Computed values

SevenNet-0 (machine-learned potential) gives Ag2CdPd4 (space group Immm) a volume of 16.8 Å³/atom.
PBEsol gives Zr12In2SnBi (space group Fm-3) a volume of 21.8 Å³/atom.